First-principles data

Rh6Ta7 (R-3m, No. 166)
functional: OFR2
remark: doubtful: it includes the strain energy of another functional's geometry
formation enthalpy: -0.42 eV per atom